First-principles data

Calculations on a neutral O interstitial defect (O$_\text{i}$) in α-molybdenum disilicide (27-atom simulation cell) with DFT-PBEsol yield a maximum host-atom displacement of 0.260 angstrom.
With DFT (LDA), we obtain for a two-dimensional structure of MoWSe$_{4}$ [Pmma, No. 51] (2L) (remark: doubtful) a CBM effective mass of 0.70 m0.
Calculations on Zn$_{5}$CdO$_{6}$ [P3m1, No. 156] with HSE06+D3(BJ)-ATM yield a theoretical maximum gap around the Fermi energy of 1.692 eV and a theoretical HOMO-LUMO gap of 1.692 eV.
With LAK, we obtain for SnCdLi [P6$_{3}$/mmc, No. 194] a N(E) within ~0.4 eV of E$_{F}$ of 0.341 states/eV per atom.
Calculations on Na4BaS2I2 [P4/mmm] with DFT-PBEsol yield a lattice constant a of 5.095 angstrom and a c of 11.66 angstrom.
Calculations on a neutral La vacancy in La2O2Se [P-3m1] (30-atom cell, from the pure elements) with MACE-MPA-0 (machine-learned potential) yield a formation energy E$_{f}$ of 8.96 eV.
With DFT-r2SCAN, we obtain for the (100) surface of AlSc4N5 [I4/m] (3.5 Å film) a surface formation energy of 1.79 J m-2.
Calculations on a neutral Te vacancy (next to 2 Mo and 1 W) in WMoTe4 [Pmma] (24-atom cell) with rev-vdW-DF2 yield a theoretical maximum gap around the Fermi energy of 0.238 eV and a theoretical HOMO-LUMO gap of 0.238 eV.
Calculations on NbTaAsP [Imm2, No. 44] with DFT-PBEsol yield a lattice constant a of 3.360 angstrom, a b lattice parameter of 3.388 angstrom, a c of 11.46 angstrom, a crystallographic density D$_{x}$ of 9.665 g/cm3, a ⟨d$_{NN}$⟩ of 2.539 angstrom and a minimum distance between any two atoms of 2.511 angstrom.
Calculations on a two-dimensional structure of brucite MgH$_{2}$O$_{2}$ (2L) with r2SCAN+D4 yield an E$_{vac}$ − E$_{CBM}$ of 0.61 eV.
Calculations on a two-dimensional structure of BiSbBr$_{6}$ [C2, No. 5] (1 layer thick) with PBE+D3(BJ) yield a cleavage energy of 0.17 J m-2.
With DFT-PBE, we obtain for a sheet of GeBi2Se2Te2 [R3m] (1 layer) (remark: doubtful) an E$_{vac}$ − E$_{CBM}$ of 5.46 eV.
Calculations on PtPdNa$_{4}$As$_{4}$ [C2/m, No. 12] with DFT-PBEsol yield an average volume per atom of 22.1 Å^3/atom.
With DFT-PBE, we obtain for TaW2Mo2 [I4/mmm] (remark: without LO-TO splitting) a highest-frequency Γ mode without LO–TO splitting of 248 cm-1.
Calculations on aluminum sulfide [R$\bar{3}$c, No. 167] with DFT-PBE yield an average volume per atom of 17.5 Å^3/atom.
In experiments on undoped Li3N (P6/mmm), the band gap is 2.2 eV (300 K). Calculations on a neutral H interstitial defect (H$_\text{i}$) in α-lithium nitride (biaxially strained by +1% in the (0001) plane, cell of 32 atoms) with DFT (LDA) yield a theoretical maximum gap around the Fermi energy of 0.861 eV and a theoretical HOMO-LUMO gap of 0.000 eV.